First-principles data

| Crystal | System | Method | Remark | ¹⁷O QCC (C_Q) [MHz] |
|---|---|---|---|---|
| amorphous Ga-Zn oxide (Ga:Zn = 2:1) | O atom (bonded to 1 Ga and 2 Zn; 3.53 Å from the defect) at an O vacancy holding two H (charge +2; as one H on metal and a hydroxyl; the missing O was bonded to 2 Ga and 2 Zn; nearest metals Ga at 1.7 Å, Ga at 2.3 Å, Zn at 2.4 Å, Zn at 2.5 Å and Ga at 3.5 Å) | HSE06 on r²SCAN geometries | such values missed their lab check; a learned potential made the glass | 4.51 |
| amorphous oxide of In and Ga in the atomic ratio 1:2 | O atom (bonded to 1 In and 2 Ga at 1.84 to 2.22 Å), defect-free quenched configuration #8 | r²SCAN with semicore states | such values missed their lab check; a learned potential made the glass | 4.52 |
| amorphous 1:2:1 indium-gallium-zinc oxide | O atom (bonded to 3 Ga at 1.85 to 2.05 Å), defect-free quenched configuration #8 | r²SCAN with semicore states | such values missed their lab check; a learned potential made the glass | 5.91 |
| amorphous 1:4:1 indium-gallium-zinc oxide | O atom (bonded to 1 In, 2 Ga and 1 Zn at 1.88 to 2.19 Å), defect-free quenched configuration #7 | r²SCAN with semicore states | such values missed their lab check; a learned potential made the glass | -3.00 |